Computed values

N2O* → N2* + O* on Ru(0001) precovered with 9.8 O/nm², slab cell with a surface area of 1.02 nm²; harmonic transition-state theory on rev-vdW-DF2 (remark: this method missed its lab check on clean surfaces' barriers; the barrier may be too high, as the path starts above the reactants' lowest state); log10 of the forward rate constant in s⁻¹ at 200 °C 8.3; log10 of the forward rate constant in s⁻¹ at 300 °C 8.9; log10 of the forward rate constant in s⁻¹ at 400 °C 9.4; log₁₀(k_−1/s⁻¹), reverse step, per site with θ = 1 for each reacting adsorbate, T = 300 °C -10.5; common logarithm of the reaction probability per surface collision from the gas phase at 300 °C, layer blocking not included -0.7
reaction Ni(tmeda)Cl* → NiCl* + tmeda* on Al-terminated NiAl(100), tmeda: tetramethylethylenediamine; harmonic transition-state theory on rev-vdW-DF2 (remark: this method missed its lab check on barriers; no saddle was found on the path); log10 of the forward rate constant in s⁻¹ at 200 °C 8.8; log10 of the forward rate constant in s⁻¹ at 300 °C 9.8; log10 of the forward rate constant in s⁻¹ at 400 °C 10.5; log₁₀(k_−1/s⁻¹), reverse step, per site with θ = 1 for each reacting adsorbate, T = 300 °C 11.1
formation of Rh(CH3C(O)CHC(CH2)O)(acac)* and OH* from Rh(acac)2* and O* on Rh(100), acac: acetylacetonate; harmonic transition-state theory on r²SCAN+rVV10//rev-vdW-DF2 (remark: the same calculation in rev-vdW-DF2 missed its lab check on barriers); 200 °C forward rate constant per site at unit coverages, log10(k/s⁻¹) 4.3; 300 °C forward rate constant per site at unit coverages, log10(k/s⁻¹) 5.6; 400 °C forward rate constant per site at unit coverages, log10(k/s⁻¹) 6.6; log₁₀(k_−1/s⁻¹), reverse step, per site with θ = 1 for each reacting adsorbate, T = 300 °C 3.0
reaction Si2H6* → 2 SiH3* on Co/Si-terminated CoSi(100) precovered with 1.9 (EtCp) per nm², slab cell with a surface area of 1.56 nm²; harmonic transition-state theory on r²SCAN+rVV10//rev-vdW-DF2 (remark: the same calculation in rev-vdW-DF2 missed its lab check on clean surfaces' barriers; it may split as it lands; the barrier may be too high, as the path starts above the reactants' lowest state; a lower path, on which other bonds change too, may exist; the slab's lower magnetic state isn't used); log10 of the forward rate constant in s⁻¹ at 200 °C -1.7; log10 of the forward rate constant in s⁻¹ at 300 °C 0.8; log10 of the forward rate constant in s⁻¹ at 400 °C 2.5
Rh(CH2CHCH2)(CO)2* → Rh(CH2CHCH)(CO)2* + H* on Al/Rh-terminated RhAl(110) with 2.0 preadsorbed CH2CHCH2 per nm², slab cell with a surface area of 1.01 nm²; harmonic transition-state theory on r²SCAN+rVV10//rev-vdW-DF2 (remark: the same calculation in rev-vdW-DF2 missed its lab check on clean surfaces' barriers; may be too fast, as any rise to the separated fragments isn't counted); log10 of the forward rate constant in s⁻¹ at 200 °C 4.7; log10 of the forward rate constant in s⁻¹ at 300 °C 6.2; log10 of the forward rate constant in s⁻¹ at 400 °C 7.3; common logarithm of the reaction probability per surface collision from the gas phase at 300 °C, layer blocking not included 0.0
reaction Mo((CH3)3CN)2Cl2* → Mo((CH3)3CN)2Cl* + Cl* on Mo(110) precovered with 5.7 CH3 per nm², slab cell with a surface area of 1.75 nm²; harmonic transition-state theory on r²SCAN+rVV10//rev-vdW-DF2 (remark: the same calculation in rev-vdW-DF2 missed its lab check on clean surfaces' barriers; a ligand has nearly left the adsorbed molecule; the saddle has no imaginary mode on a rigid slab; may be too fast, as any rise to the separated fragments isn't counted); log10 of the forward rate constant in s⁻¹ at 200 °C 9.7; log10 of the forward rate constant in s⁻¹ at 300 °C 10.2; log10 of the forward rate constant in s⁻¹ at 400 °C 10.5
surface reaction RuF5* → RuF4* + F* on CsCl-type RuSi (110), Ru/Si-terminated, carrying 14.4 Si per nm² beforehand, slab cell with a surface area of 0.97 nm²; harmonic transition-state theory on RPBE//rev-vdW-DF2 (remark: an adsorbed state may be short-lived; it may split as it lands; no saddle was found on the path; may be too fast, as any rise to the separated fragments isn't counted; further bonds break past the saddle); log10 of the forward rate constant in s⁻¹ at 200 °C 13.0; log10 of the forward rate constant in s⁻¹ at 300 °C 13.1; log10 of the forward rate constant in s⁻¹ at 400 °C 13.1
AlI3* → AlI2* + I*, Al/Sc-terminated Al3Sc(111), 2.5 Me-amd nm⁻² precoverage, 2.03 nm² cell, Me-amd: N,N'-dimethylacetamidinate; harmonic transition-state theory on rev-vdW-DF2 (remark: this method missed its lab check on clean surfaces' barriers; an adsorbed state may be short-lived; it may split as it lands; may be too fast, as any rise to the separated fragments isn't counted); log10 of the forward rate constant in s⁻¹ at 200 °C 10.9; log10 of the forward rate constant in s⁻¹ at 300 °C 11.2; log10 of the forward rate constant in s⁻¹ at 400 °C 11.4